DFT results

Formula  Space group  Case  Functional  Remark  Result  observed
Au2CuSn3  P-3m1  (10-10) surface, 3.7 Å film  PBEsol  -  work function φ 4.44 eV  -
rock-salt sodium chloride  Fm-3m  (001) surface plane, 14.0-Å-thick slab  PBE  -  computed direct gap E_g,dir 5.105 eV  bulk NaCl (Fm-3m): band gap = 9.0 eV
TiMoN2  P-6m2  (11-20) surface plane, 8.6-Å-thick slab  PBEsol  -  work function φ 4.07 eV  -
YRh3C  Pm-3m  neutral V_C, 40-atom supercell, elemental reference states  PBEsol  -  E_f -0.30 eV  -
Co3Fe  Pm-3m  (111) surface plane, 4.0-Å-thick slab  PBEsol  -  work function φ 5.01 eV  -
TaSi2 (tantalum disilicide)  I4/mmm  (100) surface plane, 9.8-Å-thick slab  SevenNet-0 (machine-learned potential)  -  γ_surf 1.55 J/m2  -
TiNbCN  P4/mmm  neutral Ti-on-Nb antisite, 32-atom cell  PBEsol  -  average outward movement of the atoms coordinating the defect site -0.028 angstrom; largest host-atom relaxation distance 0.030 angstrom  -
Ca3Hg3AsP2  P-62m  -  PET-MAD-S 1.6 (machine-learned potential)  -  highest zone-center phonon frequency of the computed cell 192.2 1/cm  -
CoCuSi2  Pmc2_1  Al_Co, substitution level 1/8  r2SCAN+rVV10  doubtful: it includes the strain energy of another functional's geometry  ΔE_sub 2.33 eV  -
InGaN2  -  slab model of the (11-20) surface, around 8 Å in thickness, indices relative to the ordered structure's axes, outermost In exchanged for As  PBE0@PBE  -  computed bandgap energy 2.75 eV  -
PbHfNP  R3m  sheet, 2 layers  PBE+D3(BJ)  doubtful  work function φ 4.99 eV  -
TiZr  -  slab model of the (100) surface, film thickness ca. 8 Å, Miller–Bravais indices {11-20} in the hexagonal parent, Nb substitution at the outermost Ti positions  LDA  -  computed bandgap energy 0.00 eV  -